Computed values

Crystal	System	Functional	Remark	Result
amorphous-phase InGaZnO₄	O atom (bonded to 1 In and 2 Ga at 1.79 to 2.13 Å), defect-free, melt-quenched sample 4	LAK on r2SCAN geometries	such values missed their lab check; a learned potential made the glass	quadrupole coupling C_Q of ¹⁷O -4.06 MHz
As_2O≡Ga• centre near the interface of Al₂O₃ on cation-terminated In₀.₅Ga₀.₅As(001)	0.5 Å into the In0.5Ga0.5As from interface 2, the lower cation-terminated (001) face of In0.5Ga0.5As against Al2O3, total charge 0, reaction: Ga• + HCl → Ga-Cl + H	DFT-r2SCAN	one path at one site in one model; the dangling bond's spin starts on another atom; the released atom ends up bonded, not free; not checked against measurements	energy of the initial state relative to the neutral dangling bond alone and HCl in the gas 0.05 eV; energy of the transition state relative to the neutral dangling bond alone and HCl in the gas 0.11 eV; reaction energy from separated reactants to separated products 0.54 eV
thermal ALD of Ru on Ru(0001) from RuCl4, then CH3CH2I, then H2	doses: 10 Pa for 2 s then 100 Pa for 10 s then 100 Pa for 10 s, with 5 s purges	a mean-field microkinetic model on rev-vdW-DF2 (worse than guessing on published processes)	this model missed its lab check; by-products leave only because the model's crowding weakens their binding; unlimited, CVD-like growth from an endless supply of gas; the outcome rests on a by-product's vapour pressure, which is very unsure	net Ru growth per cycle (400 °C) 38 atoms/nm²
electron-impact ion-pair formation from gas-phase WF₄Cl giving WF₄⁺ and Cl⁻	-	r2SCAN-D4//ωB97X-D3(BJ)	not checked against measurements	thermochemical threshold energy at 0 K 8.62 eV